First-principles data

clean Ru(0001) surface, reaction C6H13S* → C6H13* + S* at a full inhibitor layer of hexanethiol (bound by HexSH → C6H13S* + ½ H2; 5.7 per nm²), surface cell area 1.57 nm²
functional: transition-state theory on r²SCAN+rVV10
remark: this method missed its lab check on layers' densities and losses; the products may lie far above their lowest places
log10 kr (reverse reaction, kr in s⁻¹) at 250 °C: 10.2

bare C54 TiSi₂(001) surface, reaction C4H10O3P* → C4H10O2P* + O* at a full inhibitor layer of butylphosphonic acid (bound by BuPO3H2 → PC4H10O3* + H*; 3.8 per nm²), surface cell area 1.57 nm²
functional: transition-state theory on rev-vdW-DF2//r²SCAN+rVV10
remark: r2SCAN+rVV10 missed its lab check on layers' densities and losses; a higher saddle may lie on the way; the products may lie far above their lowest places; the slab has a lower form
log10 kr (reverse reaction, kr in s⁻¹) at 250 °C: 1.7

clean W(110) surface, reaction HfCp(NMe2)3 → C11H22HfN3* + H* (by C-H scission; HfCp(NMe2)3 = (cyclopentadienyl)tris(dimethylamido)hafnium) at a full inhibitor layer of 1-hexyne (bound by BuCCH → C6H9* + ½ H2; 5.4 per nm²), less one molecule per cell,, supercell area 1.48 nm², p_gas = 10 Pa
functional: transition-state theory on optB88-vdW//r²SCAN+rVV10
remark: not checked against measurements; a product has no bond to the surface, and might desorb; an unconfirmed saddle; with estimated vibrations
log10 kr (reverse reaction, kr in s⁻¹) at 250 °C: -3.9

SiOCH model surface of methylated a-SiO₂ (2.8 Si-CH₃/nm², 1.4 OH/nm²), reaction O-H* + Ru(acac)3 → O-Ru(acac)2* + Hacac (Ru(acac)3 = tris(acetylacetonato)ruthenium) at a full inhibitor layer of bis(dimethylamino)dimethylsilane (bound by SiMe2(NMe2)2 + H* → SiC4H12N* + C2H7N; 0.7 per nm²), supercell area 1.45 nm², p_gas = 10 Pa
functional: transition-state theory on optB88-vdW//r²SCAN+rVV10
remark: not checked against measurements; one patch of a glass that a learned potential made; the slab may have a lower form; with estimated vibrations
log10 kr (reverse reaction, kr in s⁻¹) at 250 °C: 8.7
log10 of the desorption rate constant of the gaseous product in s⁻¹ at 250 °C: 12.4
log10 of the reactive sticking probability at 250 °C: -20.0

4H-SiC(0001), with one H on each top Si atom, reaction Si-H* + HfCl4 → Si-Cl* + HfHCl3, 0.98 nm² cell, gas at 10 Pa
functional: transition-state theory on rev-vdW-DF2//r²SCAN+rVV10
remark: this method missed its lab check on sticking probabilities; on the hexagonally stacked one of this polytype's two terraces; other bonds change too
log10 kr (reverse reaction, kr in s⁻¹) at 250 °C: 8.9

clean Mo(110) surface, reaction C3H10NSi* + H2 → C3H11NSi + H* at a full inhibitor layer of hexamethyldisilazane (bound by SiMe3(NHSiMe3) → SiC3H10N* + SiC3H9*; 1.3 per nm²), supercell area 1.54 nm², p_gas = 10 Pa
functional: transition-state theory on r²SCAN+rVV10
remark: this method missed its lab check on layers' densities and losses; a barrierless path may exist; a higher saddle may lie on the way
log10 kr (reverse reaction, kr in s⁻¹) at 250 °C: 8.1
log10 of the reactive sticking probability at 250 °C: -5.5

bare Cu(111), reaction C5HF6O2* + H2 → Hhfac + H* at a full inhibitor layer of hexafluoroacetylacetone (enol) (bound by Hhfac → C5HO2F6* + ½ H2; 2.7 per nm²), 1.48 nm² cell, gas at 10 Pa
functional: transition-state theory on r²SCAN+rVV10
remark: this method missed its lab check on layers' densities and losses; a lower path may exist
log10 kr (reverse reaction, kr in s⁻¹) at 250 °C: 6.1
log10 of the reactive sticking probability at 250 °C: -8.3

NH₂/NH-terminated amorphous Si₃N₄ (4.3 NH₂/nm², 4.3 NH/nm²), reaction N-H* + Hf(NMe2)4 → N-Hf(NMe2)3* + HNMe2 (Hf(NMe2)4 = tetrakis(dimethylamido)hafnium), supercell area 1.16 nm², p_gas = 10 Pa
functional: transition-state theory on optB88-vdW//r²SCAN+rVV10
remark: r2SCAN+rVV10 missed its lab check on sticking probabilities; crowded by its periodic images; includes a surface proton's move; its edge-sharing tetrahedra may be unusually reactive; one patch of a glass that a learned potential made; the slab has a lower form
log10 kr (reverse reaction, kr in s⁻¹) at 250 °C: 12.8

bare TiN(100), reaction [C6H3N3]H* + RuO4 → [C6H3N3]ORuO2(OH)* at a full inhibitor layer of benzotriazole (bound by benzotriazole → C6H4N3* + ½ H2; 5.0 per nm²), 1.78 nm² cell, gas at 10 Pa
functional: transition-state theory on rev-vdW-DF2//r²SCAN+rVV10
remark: not checked against measurements; from a constrained structure, not a true saddle; the true top may be higher; with estimated vibrations
log10 kr (reverse reaction, kr in s⁻¹) at 250 °C: -0.5
log10 of the reactive sticking probability at 250 °C: -5.8

amorphous HfO₂ with 6.7×10¹⁴ OH/cm², reaction FC6H4NH2 → FC6H4NH2* (which only swaps a proton with the surface), supercell area 1.19 nm², p_gas = 10 Pa
functional: transition-state theory on optB88-vdW//r²SCAN+rVV10
remark: r2SCAN+rVV10 missed its lab check on sticking probabilities; a lower path may exist; one patch of a glass that a learned potential made; other bonds change too; the saddle may be that of another motion; the step only swaps a proton, and leaves the molecule whole
log10 kr (reverse reaction, kr in s⁻¹) at 250 °C: 2.0

amorphous Al₂O₃ with 7.2×10¹⁴ OH/cm², reaction MoCl5 → MoCl4* + Cl* at a full inhibitor layer of iodoethane (bound by EtI + H* → C2H5* + HI; 4.5 per nm²), less one molecule per cell,, supercell area 1.11 nm², p_gas = 10 Pa
functional: transition-state theory on HSE06-D3(BJ)//r²SCAN+rVV10
remark: not checked against measurements; a higher saddle may lie on the way; a product has no bond to the surface, and might desorb; a surface atom is drawn up, over an unknown barrier; an unconfirmed saddle; one patch of a glass that a learned potential made; other bonds change too; the slab has a lower form; with estimated vibrations
log10 kr (reverse reaction, kr in s⁻¹) at 400 °C: 0.0

AlN(0001) with 3/4 ML NH₂ and 1/4 ML NH₃ on the top-layer Al atoms, reaction N-H* + HfI4 → N-HfI3* + HI, supercell area 1.00 nm², p_gas = 10 Pa
functional: transition-state theory on optB88-vdW//r²SCAN+rVV10
remark: r2SCAN+rVV10 missed its lab check on sticking probabilities; the adsorbed by-product has given its proton to another atom; the polar slab has an unscreened field
log10 kr (reverse reaction, kr in s⁻¹) at 250 °C: 10.0

disordered RuO₂ on Ru(0001) with an OH density of 3.8 nm⁻² (ruthenium native-oxide model), reaction O-H* + HfCl4 → O-HfCl3* + HCl, supercell area 1.57 nm², p_gas = 10 Pa
functional: transition-state theory on r²SCAN+rVV10
remark: this method missed its lab check on sticking probabilities; a structure isn't fully relaxed; one patch of a glass that a learned potential made; with estimated vibrations
log10 kr (reverse reaction, kr in s⁻¹) at 250 °C: 12.2
log10 of the reactive sticking probability at 250 °C: 0.0

hydroxylated wurtzite ZnO(0001) (5.6 bridging OH/nm²), reaction Hf(NMe2)4 → Hf(NMe2)3* + NMe2* (with further changes of bonds; Hf(NMe2)4 = tetrakis(dimethylamido)hafnium), supercell area 1.08 nm², p_gas = 10 Pa
functional: transition-state theory on HSE06-D3(BJ)//r²SCAN+rVV10
remark: r2SCAN+rVV10 missed its lab check on sticking probabilities; crowded by its periodic images; other bonds change too; the polar slab has an unscreened field; the saddle may be that of another motion; with estimated vibrations
log10 kr (reverse reaction, kr in s⁻¹) at 250 °C: 1.6

hydroxylated monoclinic ZrO₂(-111) with 4.5 bridging OH nm⁻², reaction O-H* + Hf(MeCp)2Me(OMe) → O-Hf(MeCp)2Me* + MeOH (Hf(MeCp)2Me(OMe) = methoxo(methyl)bis(methylcyclopentadienyl)hafnium), supercell area 1.33 nm², p_gas = 10 Pa
functional: transition-state theory on rev-vdW-DF2//r²SCAN+rVV10
remark: this method missed its lab check on sticking probabilities; a lower path may exist
log10 kr (reverse reaction, kr in s⁻¹) at 250 °C: 5.9
log10 of the reactive sticking probability at 250 °C: -2.0